First-principles data

Crystal	Space group	Functional	Number of 4d electrons per yttrium atom in filled states	Occupied Y 4d band center relative to the Fermi level [eV]	Number of 3d electrons per zinc atom in filled states	Occupied Zn 3d band center relative to the Fermi level [eV]	Number of 3p electrons per silicon atom in filled states	Occupied Si 3p band center relative to the Fermi level [eV]
orthorhombic CaY2Zn4Si4	Immm	r2SCAN	2.4	-2.56	9.9	-8.05	3.7	-3.25